Simulation summary

We ran HSE on Ir2Si (Fm-3m) and found that its atomic volume is 14.6 A^3/atom.
We ran HSE on Pb5Se4Te (R-3m) (+2% biaxial strain in the (0001) plane) and found that its atomic volume is 30.9 A^3/atom.
We ran PET-OMat-S (machine-learned potential) on trigonal Ga₄B₂As₃Sb₃ (P3m1) and found that its atomic volume is 23.4 A^3/atom.
We ran GGA-PBEsol on orthorhombic ZnAlInO₄ (Imma) and found that its atomic volume is 11.1 A^3/atom.
We ran r²SCAN on rhombohedral Mg₅S₃SeTe (R3m) and found that its atomic volume is 25.4 A^3/atom.
When trigonal InAuSb₂ (P3m1) is calculated with PET-OMAD-S (machine-learned potential), the atomic volume is 31.1 A^3/atom.
We ran AM05 on cubic Ba₂ZrSnO₆ (Fm-3m) (under 4.5 GPa) and found that its atomic volume is 13.9 A^3/atom.
When L11 PtPd is calculated with r²SCAN, the atomic volume is 15.1 A^3/atom.
When trigonal Nb₂W₃Co₄ (P-3m1) is calculated with HSE12s, the atomic volume is 14.7 A^3/atom.
When orthorhombic Mg₂La₃Sn (Cmmm) is calculated with PET-OMat-S (machine-learned potential), the atomic volume is 30.9 A^3/atom.
We ran GGA-PBEsol on monoclinic Cd₂Hg₂SeS₂Te (Pm) (uniaxial strain ε = -1% along [010]) and found that its atomic volume is 28.0 A^3/atom.
When orthorhombic Cr₃ReFe₂Al₂ (Fmmm) is calculated with GGA-PBEsol, the atomic volume is 11.8 A^3/atom.